cubic Ba2AgBi in Fm-3m by HSE06 + SOC -> Seebeck coefficient S of the undoped material at 300 K -49 μV K⁻¹, Seebeck coefficient S of the undoped material at 600 K -37 μV K⁻¹, Seebeck coefficient S of the undoped material at 900 K -21 μV K⁻¹